Simulation summary

When Pd13Al2 (P-1) is calculated with DFT (r2SCAN), the energy of the cheapest swap of two unlike atoms is -0.04 eV.

When SrMgCo(PO4)2 (P-1) is calculated with r²SCAN+U, the volume is 11.8 Å³ per atom.